Calculated properties

1. triclinic Cr(NH3)3Br3 in #2: r²SCAN+U+rVV10 electrons per atom (filled shells, Cr 3d) 4.3, band centre from the valence band top (filled shells, Cr 3d) -1.88 eV, electrons per atom (filled shells, N 2p) 4.3, band centre from the valence band top (filled shells, N 2p) -5.66 eV, electrons per atom (filled shells, H 1s) 0.5, band centre from the valence band top (filled shells, H 1s) -6.80 eV
2. γ-chlorpropamide (C10H13ClN2O3S): r²SCAN+rVV10 electrons per atom (filled shells, C 2p) 2.8, band centre from the valence band top (filled shells, C 2p) -4.44 eV, electrons per atom (filled shells, H 1s) 0.7, band centre from the valence band top (filled shells, H 1s) -5.13 eV, electrons per atom (filled shells, O 2p) 4.8, band centre from the valence band top (filled shells, O 2p) -3.09 eV
3. YHgPb2 in P4/mmm: r2SCAN meta-GGA electrons per atom (filled shells, Y 4d) 2.2, band centre from the Fermi level (filled shells, Y 4d) -2.37 eV, electrons per atom (filled shells, Hg 5d) 9.9, band centre from the Fermi level (filled shells, Hg 5d) -7.54 eV, electrons per atom (filled shells, Pb 6s) 1.7, band centre from the Fermi level (filled shells, Pb 6s) -8.69 eV
4. triclinic C8H21O4PS in #2: r²SCAN+rVV10 electrons per atom (filled shells, C 2p) 3.3, band centre from the valence band top (filled shells, C 2p) -4.06 eV, electrons per atom (filled shells, H 1s) 0.7, band centre from the valence band top (filled shells, H 1s) -4.80 eV, electrons per atom (filled shells, P 3p) 2.2, band centre from the valence band top (filled shells, P 3p) -4.43 eV
5. KNa3Cl4 in Cmmm: r²SCAN+rVV10 electrons per atom (filled shells, K 3p) 6.0, band centre from the valence band top (filled shells, K 3p) -10.65 eV, electrons per atom (filled shells, Cl 3p) 5.8, band centre from the valence band top (filled shells, Cl 3p) -0.72 eV
6. monoclinic Ba9Ca3Mo4N16 in #4: r2SCAN meta-GGA electrons per atom (filled shells, Ba 5p) 5.9, band centre from the valence band top (filled shells, Ba 5p) -11.84 eV, electrons per atom (filled shells, Mo 4d) 4.1, band centre from the valence band top (filled shells, Mo 4d) -2.97 eV, electrons per atom (filled shells, N 2p) 4.4, band centre from the valence band top (filled shells, N 2p) -1.48 eV
7. monoclinic SnS2O6F2 in #14: r²SCAN+rVV10 electrons per atom (filled shells, O 2p) 4.8, band centre from the valence band top (filled shells, O 2p) -3.72 eV, electrons per atom (filled shells, F 2p) 5.4, band centre from the valence band top (filled shells, F 2p) -5.69 eV
8. orthorhombic Ta2NbMoB4 in #38: r2SCAN meta-GGA electrons per atom (filled shells, B 2p) 2.5, band centre from the Fermi level (filled shells, B 2p) -4.97 eV
9. Mg5Rh2 in Ibam: r2SCAN meta-GGA electrons per atom (filled shells, Rh 4d) 9.1, band centre from the Fermi level (filled shells, Rh 4d) -2.03 eV
10. tetragonal CuAl2S4 in #121: r2SCAN meta-GGA electrons per atom (filled shells, Cu 3d) 9.5, band centre from the Fermi level (filled shells, Cu 3d) -2.11 eV, electrons per atom (filled shells, Al 3p) 1.6, electrons per atom (filled shells, S 3p) 4.7, band centre from the Fermi level (filled shells, S 3p) -2.88 eV
11. orthorhombic CsRbCuAs in #40: r²SCAN+rVV10 electrons per atom (filled shells, As 4s) 1.7, band centre from the valence band top (filled shells, As 4s) -9.82 eV, electrons per atom (filled shells, As 4p) 4.6, band centre from the valence band top (filled shells, As 4p) -1.57 eV
12. PaO(PO4) in C2/c: r2SCAN meta-GGA electrons per atom (filled shells, Pa 6d) 1.5, band centre from the valence band top (filled shells, Pa 6d) -3.34 eV, electrons per atom (filled shells, Pa 5f) 1.4, band centre from the valence band top (filled shells, Pa 5f) -1.99 eV, electrons per atom (filled shells, P 3p) 1.0, band centre from the valence band top (filled shells, P 3p) -4.92 eV
13. Ba2IrGa7 in P-4m2: r2SCAN meta-GGA electrons per atom (filled shells, Ga 4p) 2.3, band centre from the Fermi level (filled shells, Ga 4p) -3.28 eV
14. rhombohedral SrCaU2O8 in #166: r2SCAN meta-GGA electrons per atom (filled shells, U 6d) 1.6, band centre from the valence band top (filled shells, U 6d) -3.28 eV, electrons per atom (filled shells, U 5f) 2.5, band centre from the valence band top (filled shells, U 5f) -1.54 eV, electrons per atom (filled shells, O 2p) 4.7, band centre from the valence band top (filled shells, O 2p) -1.94 eV
15. rhombohedral ScPd2In2 in #166: r2SCAN meta-GGA electrons per atom (filled shells, In 5p) 2.3, band centre from the Fermi level (filled shells, In 5p) -3.38 eV
16. rhombohedral YAu4Zn3 in #166: r2SCAN meta-GGA electrons per atom (filled shells, Y 4d) 2.2, band centre from the Fermi level (filled shells, Y 4d) -2.55 eV, electrons per atom (filled shells, Au 5d) 9.7, band centre from the Fermi level (filled shells, Au 5d) -4.96 eV, electrons per atom (filled shells, Zn 3d) 10, band centre from the Fermi level (filled shells, Zn 3d) -7.70 eV